Simulation summary

Task: estimate the r²SCAN result for the PbFCl-type BaFCl(100) surface (slab thickness = 10.9 Å).
Answer: ionization potential 6.3 eV

Q: What does PET-OMat-S (machine-learned potential) give for Ni3Pt5Fe2 [C2/m, monoclinic]?
A: The elastic Debye temperature is 362.6 K.